rev-vdW-DF2 gives the reaction Ru(PhEt)(chd)* → Ru(chd)* + PhEt* on Ru(0001) precovered with 7.5 O per nm² (1.59 nm² cell, PhEt: ethylbenzene, chd: 1,3-cyclohexadiene) a r(Ru···C) of the scissile bond in the transition structure of 2.17 Å, an imaginary frequency of the transition state (magnitude, rigid slab) of 114 cm^-1, a net QTAIM charge on the adsorbate in the transition state of 0.58 e and an E_ZPE(TS) − E_ZPE(IS) of 0.04 eV.